Computed values

Compound; Symmetry; Functional; Remark; Energy relative to the composition-weighted average of Hf3TaS2Se6 and Hf3TaS2Te6 in their P2/m forms [meV/atom]
Hf3TaS2Te3Se3; #6; HISS+SOC; doubtful: it includes the strain energy of another functional's geometry; 10.29